First-principles data

According to DFT (r2SCAN), Pt migration by the vacancy mechanism in Ni3Si [Pm-3m] (on Ni's site, paired with a vacancy of Ni) (remark: not checked against measurements) has a solute–vacancy binding energy (positive = attractive) of 0.24 eV.
At the DFT (r2SCAN) level, vanadium diffusion by exchange with a vacancy in Ti₂N (dititanium nitride) [P4₂/mnm] (on the Ti sublattice, in a pair with one Ti vacancy) (remark: not checked against measurements) shows a solute–vacancy binding energy (positive = attractive) of 0.15 eV.
At the optB86b-vdW on r²SCAN geometries level, Pd migration by the vacancy mechanism in TiAlN2 [I41/amd] (an ordered alloy, on N's site, paired with a vacancy of N) (remark: not checked against measurements) shows a solute–vacancy binding energy (positive = attractive) of 0.95 eV.
According to PBEsol on r²SCAN geometries, Co diffusion by exchange with a vacancy in RhSi (rhodium monosilicide) [Pnma] (substitutional on the Si site, paired with a Si vacancy, b < a < c setting) (remark: not checked against measurements) has a solute–vacancy binding energy (positive = attractive) of 0.15 eV.
According to RPBE on r²SCAN geometries, Rh diffusion by exchange with a vacancy in NiSi₂ (nickel disilicide) [Fm3̄m] (on the Ni sublattice, in a pair with one Ni vacancy) (remark: not checked against measurements) has a solute–vacancy binding energy (positive = attractive) of 0.01 eV.
At the DFT (r2SCAN) level, Mn migration by the vacancy mechanism in TaN [P-62m] (on Ta's site, paired with a vacancy of Ta) (remark: not checked against measurements; may not be converged with the cell's size) shows a solute–vacancy binding energy (positive = attractive) of -0.42 eV.
At the DFT (r2SCAN) level, Ti migration by the vacancy mechanism in IrAl [Pm-3m] (on Ir's site, paired with a vacancy of Ir) (remark: not checked against measurements; the ideal crystal is unstable in this method) shows a solute–vacancy binding energy (positive = attractive) of -0.06 eV.
At the optB86b-vdW on r²SCAN geometries level, Al diffusion by exchange with a vacancy in HfC (hafnium monocarbide) [Fm3̄m] (on the Hf sublattice, in a pair with one Hf vacancy) (remark: not checked against measurements) shows a solute–vacancy binding energy (positive = attractive) of 1.25 eV.
According to RPBE on r²SCAN geometries, V migration by the vacancy mechanism in Ti2CN [I41/amd] (an ordered alloy, on Ti's site, paired with a vacancy of Ti) (remark: not checked against measurements) has a solute–vacancy binding energy (positive = attractive) of 0.17 eV.
At the PBEsol on r²SCAN geometries level, Li diffusion by exchange with a vacancy in RhAl (rhodium aluminide) [Pm3̄m] (on the Rh sublattice, in a pair with one Rh vacancy) (remark: not checked against measurements) shows a solute–vacancy binding energy (positive = attractive) of 0.06 eV.
According to RPBE on r²SCAN geometries, Ga diffusion by exchange with a vacancy in NbB₂ (niobium diboride) [P6/mmm] (on the Nb sublattice, in a pair with one Nb vacancy) (remark: not checked against measurements) has a solute–vacancy binding energy (positive = attractive) of 0.32 eV.